First-principles data

PdSiTe₄ (Cmc2₁) by r²SCAN+rVV10 -> color coordinate L* 80, a* -1, colour coordinate b* 3, C* value in CIELAB color space 4
C12H12Cl4CuN2 (P-1) by r²SCAN+rVV10 -> conduction-band effective mass at 21° to the b direction 3.7 m_e, electron effective mass at 23° from the normal to the bc plane 18 m_e, electron effective mass m_e* at 16° from c 39 m_e
Na2AcIO6 (P21/c) by r²SCAN shifted to the HSE06 gap -> static refractive index n(0) 1.80, electronic part of the relative permittivity (ε_el) 3.23, n at 589 nm 1.82, static electronic birefringence 0.020, 589 nm birefringence 0.021, constringence 44
BaSn₂F₁₁ (Cmmm) by r2SCAN -> nearest-neighbour Sn–F distance 1.94 Å, F–F nearest-neighbor distance 2.25 Å, nearest-neighbour Ba–F distance 2.68 Å